Simulation summary

Bis(ethylcyclopentadienyl)ruthenium adsorbed on a full inhibitor layer of acetylacetone (enol) (bound by Hacac → C5H7O2* + ½ H2; 2.7 per nm²), less one molecule per cell, on clean Cu(111) (1.48 nm² cell) was studied in r2SCAN+rVV10 (remark: the inhibitors move aside, over an unknown barrier), where its shortest hydrogen–copper distance, from the molecule to the surface equals 2.82 Å, its vertical distance of the precursor's Ru above the undisturbed layer's highest heavy atom equals 0.9 Å and its Bader net charge of the adsorbate equals -0.06 e.